Ge2P2S6 (Pc) was studied in r2SCAN+rVV10, where its shear elastic modulus equals 12 GPa and its Young's modulus of elasticity equals 30 GPa. Within r²SCAN, TiNbN2 (Pmmn) is found to have a shear elastic modulus of 171 GPa and a Young's modulus of elasticity of 433 GPa. Within r²SCAN, Na2BaSi2O6 (P2_1) is found to have a shear elastic modulus of 30 GPa and a Young's modulus of elasticity of 79 GPa. Within r²SCAN, ZnAl2GeN4 (I-42m) is found to have a shear elastic modulus of 117 GPa and a Young's modulus of elasticity of 294 GPa.